{"formula": "m-HfO₂", "case": "S-W pair (SO–WHf), charge 0, spin 1, on the O site with 3 Hf at a mean 2.08 Å, about C1 symmetry, nucleus: Hf with 6 O at 2.03 to 2.25 Å and 1 S at 2.53 Å, 3.49 Å from the atom with the most spin", "xc": "PBEsol on HSE06 geometries", "remark": "hardly checked against measurements for such a metal; the isotropic part lacks core polarization", "isotropic hyperfine coupling constant of ¹⁷⁷Hf [MHz]": 18.0, "¹⁷⁷Hf dipolar HFC A_dip (A∥ = A_iso + 2A_dip) [MHz]": 0.72}